Computed values

SiH3Br(ads) on Mo3Si(110) with Si termination; rev-vdW-DF2 (remark: some starts fell apart, so it may be short-lived); shortest bond from adsorbate Si to surface Mo 2.60 Å; shortest bond from adsorbate Si to surface Si 2.70 Å; shortest bond from adsorbate H to surface Mo 1.82 Å; longest Si-H bond length within the adsorbate 1.71 Å; Si-Br bond length within the adsorbate 2.33 Å